{"compound": "TaWCN", "space_group": "Pmm2, orthorhombic", "method": "DFT-PBE", "DOS near EF (about ±0.4 eV) [states/eV per atom]": 0.099, "shear modulus (VRH average) [GPa]": 257.0, "VRH-averaged elastic modulus E [GPa]": 622.4, "Poisson's ratio (Voigt–Reuss–Hill average)": 0.211}
{"compound": "1T'-TaTe2", "space_group": "C2/m", "system": "(010) surface, 7.2 Å film", "method": "DFT-PBEsol", "DOS near EF (about ±0.4 eV) [states/eV per atom]": 0.514}
{"compound": "HfNbO₄", "space_group": "P-4m2, tetragonal", "system": "Y_Hf center, sublattice concentration 1/4", "method": "DFT (LDA)", "remark": "doubtful", "DOS near EF (about ±0.4 eV) [states/eV per atom]": 0.391}
{"compound": "TiMo₃N₄", "space_group": "P-3m1, trigonal", "system": "S_N center (next to 3 Mo and 3 Ti), 6.25% S doping", "method": "DFT-PBE", "DOS near EF (about ±0.4 eV) [states/eV per atom]": 0.397}
{"compound": "AgPb", "space_group": "Pm-3m", "method": "DFT (LDA)", "DOS near EF (about ±0.4 eV) [states/eV per atom]": 0.319, "mixing enthalpy (reference states: Pb and Ag, both in space group Im-3m) [meV/atom]": 110.8}
{"compound": "AgAlSb₄O₁₂", "space_group": "P2/m, monoclinic", "system": "Sn_Sb center (site 2 of 2), 25% Sn doping", "method": "DFT-PBE", "remark": "doubtful", "DOS near EF (about ±0.4 eV) [states/eV per atom]": 0.187}
{"compound": "MoVS2Se2", "space_group": "P3m1", "system": "Sb substituting for Se (next to 3 Mo), 1 in 8", "method": "DFT (LDA)", "DOS near EF (about ±0.4 eV) [states/eV per atom]": 0.549, "total magnetization of the cell [Bohr magnetons]": 0.016, "largest single-site spin moment (m_max) [Bohr magnetons]": 0.006}
{"compound": "Co₂NiSi₆", "space_group": "P-3m1, trigonal", "system": "V_Si (q = 0) center (next to 4 Co), simulation box of 36 atoms", "method": "DFT-PBE", "DOS near EF (about ±0.4 eV) [states/eV per atom]": 0.310}